Compound, Space group, Case, Method, Remark, Highest Γ-point phonon frequency [1/cm]
AlAsIn3N2P, P1, -2% uniaxial strain along [001], DFT (r2SCAN), without LO-TO splitting, 664
C5Nb4SiW2, P3m1, -, DFT-PBEsol, without LO-TO splitting, 710
AlCa2Sr, P4mm, -, hybrid DFT (HSE06), without LO-TO splitting, 204
Al3As2InSb2, Amm2, -, SevenNet-0 (machine-learned potential), without LO-TO splitting, 305
MnCu2Al, Fm-3m, on the lattice of MnNi2Al, DFT (LDA), without LO-TO splitting, 337
C2RhY, Amm2, -, DFT (r2SCAN), without LO-TO splitting, 1430
BP2Sb, P3m1, -, DFT (r2SCAN), without LO-TO splitting, 669
MoPt, P-6m2, -, optB88-vdW, without LO-TO splitting, 207
TiVMo6, P4/mmm, -, DFT-PBEsol, without LO-TO splitting, 306
YHfAl6, P-6m2, -, DFT-PBEsol, without LO-TO splitting, 329
dicobalt carbide (Co2C), Pnnm, "-2.25% biaxial strain in the (001) plane, other dimensions held", PET-OMat-S (machine-learned potential), without LO-TO splitting, 724
HTeTl, P-1, -, DFT (LDA), without LO-TO splitting, 4154